Computed values

Calculations on non-defect Ga-O bond near the interface of a-InGa₃Zn₂O₈ covered by a-HfO₂ (2.2 Å into the amorphous InGa3Zn2O8 from interface 1, total charge 0, reaction: Ga-O + HF → Ga-F + H-O) with r2SCAN+rVV10 (remark: one path at one site in one model; the bonds that change differ from those named; an end point may not be fully relaxed; the path dips below its end; the products have a lower arrangement; not checked against measurements) yield an energy of the final state relative to the neutral site alone and HF in the gas of -0.30 eV.
Calculations on a regular near-interface Si–Si bond in SiO₂/Si₀.₇₅Ge₀.₂₅(001) (Si₀.₇₅Ge₀.₂₅ pseudomorphic to Si) (1.6 Å into the Si0.75Ge0.25 from interface 1, total charge 0, reaction: Si-Si + HF → Si-F + H-Si) with DFT-HSE06 (remark: one path at one site in one model; the products have a lower arrangement; not checked against measurements) yield an energy of the final state relative to the neutral site alone and HF in the gas of 0.30 eV.